DFT results

| Compound | Symmetry | System | Functional | Remark | Mean electron mass [electron masses] |
|---|---|---|---|---|---|
| double perovskite LiSr₂ReO₆ | Fm3̄m, no. 225 | +3% uniaxial strain along [111], other dimensions held | GGA-PBEsol | - | 0.91 |
| trigonal MgZn₃O₄ | P3m1, no. 156 | -1.2% biaxial strain in the (0001) plane | RPBE | doubtful: the differences between the cells may be largely numerical noise or rounding | 0.24 |
| tetragonal HfZr₂TiO₈ | I4̄2m, no. 121 | +1.6% uniaxial strain along [001], other dimensions held | r²SCAN | - | 2.98 |
| Sc5In3N8 | Pmm2 | +2.4% uniaxial strain along [010] | r²SCAN | - | 0.37 |